{"formula": "InGaAl3P5", "sg": "R3m", "case": "+3.6% biaxial strain in the (0001) plane", "xc": "PBEsol0", "theoretical E_g [eV]": 2.40}
{"formula": "Al2TeS4", "sg": "C2/m", "case": "+4.5% shear strain between [010] and [100]", "xc": "PBEsol+D3(BJ)", "theoretical E_g [eV]": 1.50}
{"formula": "NbFeIrNi", "sg": "Pmmm", "case": "-3% biaxial strain in the (001) plane", "xc": "TPSS", "theoretical E_g [eV]": 0.00}
{"formula": "Sc2Au", "sg": "I4/mmm", "xc": "hybrid DFT (HSE06)", "theoretical E_g [eV]": 0.00}
{"formula": "InAg6Al", "sg": "P4/mmm", "xc": "DFT (r2SCAN)", "theoretical E_g [eV]": 0.00}
{"formula": "Ru3Al2Si", "sg": "Cmmm", "case": "+4.5% biaxial strain in the (100) plane", "xc": "DFT (r2SCAN)", "theoretical E_g [eV]": 0.00}
{"formula": "YLuH2O2S2", "sg": "Pm", "xc": "hybrid DFT (HSE06)", "theoretical E_g [eV]": 3.76}
{"formula": "FeCuAs2O6", "sg": "R3", "xc": "hybrid DFT (HSE06)", "remark": "doubtful", "theoretical E_g [eV]": 0.51}